DFT results

Task: estimate the RPBE//r2SCAN+rVV10 result for the reaction Si2H6(g) → SiH3* + SiH3* (dissociative adsorption; SiH3 goes to the Si atom and SiH3 to the Ge atom) at the two atoms of one dimer (bare Si and bare Ge) on strained Si0.5Ge0.5(001)-(2×1):H, lattice-matched in plane to Si (−2.0%), with the reaction site excluded from the H coverage (2.36 nm² surface cell) (remark: not checked against measurements; one random arrangement of the alloy).
Answer: adsorption energy prior to reaction, negative for binding 0.27 eV and reaction energy with the separated reactants as the zero of energy, to the product -1.44 eV

Task: estimate the RPBE//r2SCAN+rVV10 result for the ligand transfer F* + NbCl5 → Cl* + NbFCl4, which hands Cl to a top Si atom (originally bonded to 3 O and 1 F) on α-cristobalite SiO2(101) with 4.9 F per nm² (1.63 nm² cell) (remark: not checked against measurements).
Answer: pre-reaction adsorption energy, negative for a bound state 0.38 eV, ΔE (separated reactants → separated products) 0.26 eV, ΔE_rxn (separated reactants → adsorbed products, before desorption) 0.64 eV and desorption energy of the volatile product -0.38 eV

Q: What does RPBE//r2SCAN+rVV10 give for the reaction N-SiH2Cl* + NH2 → N-SiHCl* + NH3 (hydrogen abstraction by a radical; following N-H* + SiH2Cl2 → N-SiH2Cl* + HCl; the grafted Si is bonded to one NH of the surface) on β-Si3N4(0001) with 6.0 NH2 and 6.0 NH per nm² (1.50 nm² cell) (remark: not checked against measurements; no other adsorption site was searched)?
A: The adsorption energy prior to reaction (negative values indicate binding) is -0.02 eV.

Task: estimate the HSE06-D3(BJ)//r2SCAN+rVV10 with a ωB97M-V cluster correction result for the reaction SnCl2(g) → SnCl2* (addition to dangling bonds; the Sn atom bridges the two sites) at the two atoms of one dimer (bare Si and bare Si) on 2×1-reconstructed Si(001) with all other surface sites terminated by H (2.36 nm² supercell) (remark: not checked against measurements; one of the step's bonds has already formed).
Answer: adsorption energy prior to reaction (negative values indicate binding) -1.42 eV